{"compound": "C₁₂H₆F₂N₂O₄Zn", "space_group": "Fdd2", "method": "r2SCAN+rVV10", "bulk modulus [GPa]": 19}
{"compound": "CsK₄Cl₅", "space_group": "Immm", "method": "r2SCAN+rVV10", "formation energy [eV per atom]": -2.3}